Calculated properties

Task: estimate the PBEsol ΔSCF on r2SCAN+rVV10 geometries result for a surface Ni atom (bonded to 5 Si, and to Al of the adsorbate; 0.1 Å below the adsorbate-free surface's top heavy atom) beside reacted AlEt3 (split into C4H10Al (on Ni) and C2H5 (on Si)) on bare NiSi(010), in the setting Pnma, whose b is the shortest axis (coverage 0.89 per nm²) (remark: its lab check passed, but had no case like this; the thin slab distorts; the surface is metastable, as it has a lower form; its calibration, in a metal, may not carry over; other products may be lower).
Answer: core-level Ni 2p3/2 binding energy (from the Fermi level, calibrated to one measured line) 853.14 eV

Task: estimate the r2SCAN-D4/SMD//B3LYP-D4 with 12 explicit outer waters result for the reaction [Ge(OH)4] + C2H5NO2 ⇌ [Ge(C2H4NO2)(OH)3(H2O)] in aqueous solution (ligand, in any protonation state: glycinate) (remark: not checked against measurements, and ωB97M-V/SMD's mean absolute error on binding constants is 1.8 log units).
Answer: log10 of the equilibrium constant at 25 °C 0.3

Task: estimate the rev-vdW-DF2 result for an ordered monolayer of the carboxylic acid C11H5F17O2 (R-COOH → RCOO* + H*, R = 1H,1H,2H,2H-perfluorodecyl, H* on a surface anion) on bare m-HfO2(-111) surface (molecules packed at 2.29 per nm², 1 to a cell) (remark: this kind of calculation missed its lab check; such changes were mostly too negative).
Answer: change in work function on coating (the step in the vacuum level, with no band bending) -1.52 eV

Task: estimate the PBEsol result for the band of the rock of CH3 bonded to Si (the highest in wavenumber of 3 such; 3 modes per cell) at the reacting site after the step N-H* + SiMe3(NMe2) → N-SiMe3* + HNMe2 on AlN(10-10) with NH2 and H coadsorbed one per site on all first-layer Al and N atoms respectively (supercell cross-section 0.9 nm²) (remark: the product may have lower forms).
Answer: harmonic wavenumber (intensity-weighted mean) 808 cm-1

Q: What does HISS give for an O vacancy near the interface of amorphous ZrO2 on amorphous Al2O3 (4.1 Å into the amorphous ZrO2 from interface 2, at a site bonded to 3 Zr) (remark: one site in one model; shallow levels aren't counted; a lower structure may be missing)?
A: The stable charge with the Fermi level at the VBM of amorphous ZrO2 is 2 e and the stable charge with the Fermi level at the CBM of amorphous ZrO2 is 0.00 e.

Task: estimate the PBEsol + non-self-consistent spin-orbit coupling on rescaled r2SCAN geometries result for a free-standing 1.16 nm thick (100) film of Ta in Im-3m (7 atomic layers, 300 K, current along [011]) (remark: not checked against measurements).
Answer: ballistic conductance per width 15.4 G₀/nm, ballistic conductance per cross-sectional area 1.04 ×10¹⁵ S/m², ratio to the bulk's ballistic conductance per area 0.577 and ratio to the bulk's conductivity (at the same constant relaxation time) 0.432

Task: estimate the LAK ΔSCF on r2SCAN geometries result for an O atom (bonded to 3 Hf at 2.08 to 2.27 Å; 2.3 Å from the defect's centre; 4.7 Å into the monoclinic HfO2(010) from the electrode's outer plane) at an O vacancy (4.3 Å into the monoclinic HfO2(010) from the electrode's outer plane) in a stack of TiN(001)/monoclinic HfO2(010)/TiN(001) capacitor with excess oxygen (3.7 atoms/nm²) (remark: atoms' shifts narrowly missed their lab check; one small model of the interface; includes a wider rearrangement of the stack).
Answer: core-level O 1s binding-energy shift (relative to the same atom without the defect) -0.04 eV

Q: What does r2SCAN-D4/SMD//B3LYP-D4 give for OH⁻-mediated Ge–Si bond scission in the SiGe model cluster Ge(SiH3)2(OH)-SiH3 in water (explicit solvation by 3 extra waters, 1 molar etchant, direct channel, not via an adduct) (remark: this method missed its lab check; the change with temperature is unreliable; ωB97M-V's barriers for Ge and SiGe are far above those from measured etch rates)?
A: The log10 of the Eyring rate per bond in s⁻¹ (80 °C, 1 mol/L of etchant) is -2.0.

Q: What does r2SCAN+rVV10 give for one Pd atom on free-standing monolayer 1H-MoS2 with three empty S columns about one ring (where it lands)?
A: The Bader charge of Pd is -0.31 e, the Hirshfeld moment of Pd is 0.01 μB, the net spin moment is 0 μB and the shortest Pd-Mo distance is 2.58 Å.

Task: estimate the PBE0-D3(BJ)//ωB97X-D3(BJ) result for the bimolecular gas-phase exchange Ga(CH3)3 + BCl3 → Ga(CH3)2Cl + BCl2CH3 (remark: not checked against measurements).
Answer: activation enthalpy at 298 K (from separated reactants, singlet path) 16.0 kJ/mol

Q: What does rev-vdW-DF2 on r2SCAN+rVV10 geometries give for one Kr atom in glassy Al2O3 (at the bottleneck of one simulation cell, within a ring of 5 Al and 5 O, centered 1.56 Å from the nearest atom of the unperturbed glass, shortest contact Kr···O 2.46 Å) (remark: not checked against measurements; a learned potential made the glass; bonds of the glass change; one of the path's saddles is unconfirmed, so the barrier may be too low; a lower path may be missing; the top is approximate, as no saddle converged)?
A: The barrier to permeation (highest point of the easiest path through the glass, relative to the free gas) is 6.29 eV and the barrier to diffusion (highest point of the easiest path through the glass, relative to the lowest site) is 4.85 eV.

Task: estimate the RPBE//r2SCAN+rVV10 result for a full inhibitor layer of butylphosphonic acid (bound by BuPO3H2 → PC4H10O3* + ½ H2) on bare Co(0001) (1.47 nm² cell, 5.4 molecules per nm²) (remark: r2SCAN+rVV10 missed its lab check on layers' densities and losses).
Answer: mean reaction energy per molecule 0.33 eV and reaction energy of putting back the most weakly held molecule 2.06 eV

Q: What does RPBE//r2SCAN+rVV10 give for the Cl-capped Si(100)-(2×1) dimer surface, one Cl per dimer atom, after F substitution of 1.7 Cl per square nanometre (1.18 nm^2 surface supercell) (remark: r2SCAN+rVV10 missed its lab check on level shifts)?
A: The shift of the vacuum level from the unmodified surface (against the potential deep in the slab) is 0.11 eV.

Q: What does r²SCAN give for the perfect basal screw dislocation in GaN in P63mc (Burgers vector 1/3⟨11-20⟩, line along ⟨11-20⟩, core structure: glide set, reconstructed with a double period, dipole array with cores 16 Å apart) (remark: not checked against measurements)?
A: The shortest Ga-N bond (at the core) is 1.89 Å, the longest Ga-N bond (at the core) is 2.12 Å, the N-N bond length (at the core) is 1.55 Å and the Ga-Ga bond length (at the core) is 2.54 Å.

Task: estimate the ωB97M-V/SMD//B3LYP-D4 result for the oxidation of the Si–Ge bond in Si(OSiH3)(GeH3)2-GeH3 (a cluster model of native-oxide-covered SiGe) by aqueous peracetic acid (microsolvated by 3 additional waters, 1 mol/L etchant, concerted oxidation) (remark: this method missed its lab check; ωB97M-V's barriers for Ge and SiGe are far above those from measured etch rates).
Answer: gas-phase electronic part of the Gibbs energy barrier at 25 °C 64.6 kJ/mol, continuum solvation part of the Gibbs energy barrier at 25 °C -27.1 kJ/mol, zero-point part of the Gibbs energy barrier at 25 °C 2.0 kJ/mol, thermal enthalpy part of the Gibbs energy barrier at 25 °C -0.6 kJ/mol and entropic (-TΔS) part of the Gibbs energy barrier at 25 °C 59.8 kJ/mol

Q: What does r2SCAN+rVV10 give for polar orthorhombic (Pca21) Hf0.5Zr0.5O2 with Ga on 6.25% of the cation sites and F on 3.12% of the anion sites (cell and ions relaxed to zero stress, single Hf15Zr15Ga2O62F2 SQS cell)?
A: The effective coordination number of O is 3.3, the mean bond length of O is 2.122 Å, the effective coordination number of F is 2.7 and the mean bond length of F is 2.183 Å.